First-principles data

Task: estimate the r2SCAN result for NbVMoO$_{8}$ in Cm (remark: doubtful: two programs disagree under PBEsol).
Answer: lattice parameter c 4.041 Å

Q: What does PBEsol give for ordered In$_{0.5}$Ga$_{0.5}$S in Pmn2$_{1}$ (remark: doubtful)?
A: The lattice parameter c is 4.398 Å.